Calculated properties

1. BrMgSbSe<sub>2</sub>, slab model of the (110) surface, ~11 Å thick, indexed on the ordered crystal's axes, outermost Br replaced by Cl: HSE06 hybrid DFT IP 6.2 eV
2. AtLaO, 2D sheet: HSE12 IP 6.8 eV